Q: What does r2SCAN+D4 give for Br substituting for Cl (18-fold site) in Ba7F12Cl2 (P-6) (1 in 4)?
A: The calculated largest gap near E_F is 6.450 eV and the calculated highest occupied to lowest unoccupied eigenvalue gap is 6.450 eV.

Task: estimate the evGW0@r2SCAN result for In substituting for Tl in LiTlSe2 (I-42d) (1 in 8).
Answer: calculated largest gap near E_F 1.725 eV and calculated highest occupied to lowest unoccupied eigenvalue gap 1.725 eV

Task: estimate the DD-r2SCANH result for a Hg dopant on a Zn site (Hg_Zn) (site 1 of 2) in CdZn4O5 (I-4m2) (1/20 substitution).
Answer: calculated largest gap near E_F 2.182 eV and calculated highest occupied to lowest unoccupied eigenvalue gap 2.182 eV

Q: What does PBEsol+D3(BJ) give for a C dopant on a N site (C_N) in PNO (P3_2) (dopant: C, 11.1%)?
A: The calculated largest gap near E_F is 3.615 eV and the calculated highest occupied to lowest unoccupied eigenvalue gap is 0.536 eV.